{"compound": "PRu2SiSr", "space_group": "I4mm", "method": "r²SCAN", "volume [Å³ per atom]": 18.0}
{"compound": "Cd2HgSSe2", "space_group": "P3m1", "method": "r²SCAN", "theoretical min. direct gap [eV]": 0.388}